DFT results

Compound & Symmetry & Case & Theory & Result \\
\hline
CrB-type niobium monoboride & - & Ga dopant on a B site, site fraction 1/14 & r2SCAN+SOC & density of states N(E) averaged over approximately E$_{F}$ ± 0.4 eV 0.236 states/eV per atom \\
A15 Mo$_{3}$Ir & - & - & rev-vdW-DF2 & density of states N(E) averaged over approximately E$_{F}$ ± 0.4 eV 1.101 states/eV per atom \\
WSn3S4Se4 & R3m & - & rev-vdW-DF2 & density of states N(E) averaged over approximately E$_{F}$ ± 0.4 eV 0.457 states/eV per atom \\
delta′-dititanium nitride & - & - & r2SCAN+SOC & density of states N(E) averaged over approximately E$_{F}$ ± 0.4 eV 0.454 states/eV per atom \\
Mg3 Ru1 & I4/mmm & neutral Mg vacancy (site 3 of 3), 32-site supercell & GGA-PBEsol & density of states N(E) averaged over approximately E$_{F}$ ± 0.4 eV 0.576 states/eV per atom \\
Mn1 Ta3 & Pm-3n & neutral Mn vacancy, 32-site supercell & r2SCAN-L & density of states N(E) averaged over approximately E$_{F}$ ± 0.4 eV 0.999 states/eV per atom \\
In4Sn4BiSb3 & P3m1 & - & GGA-PBEsol & density of states N(E) averaged over approximately E$_{F}$ ± 0.4 eV 0.427 states/eV per atom; formation energy referenced to the P3m1 phases of InSnSb and InSnBi 2.242 meV atom⁻¹ \\
Sc2Pd2Ge3 & Cmcm & - & r2SCAN+SOC & density of states N(E) averaged over approximately E$_{F}$ ± 0.4 eV 0.432 states/eV per atom \\